Computed values

formula & system & theory & remark & favored charge state at E_F = E_V of monoclinic HfO2 [e] & stable charge with the Fermi level at the CBM of monoclinic HfO2 [e] \\
\hline
an O vacancy near the interface of monoclinic HfO2(001) on amorphous SiO2 & 2.5 Å into the monoclinic HfO2 from interface 1 & HSE06 & one site in one model; shallow levels aren't counted & 2 & -2 \\